Ba₂GeSe₂Te₂ (P2₁/m, #11) | r2SCAN | mean nearest-neighbour distance of Te 2.580 Å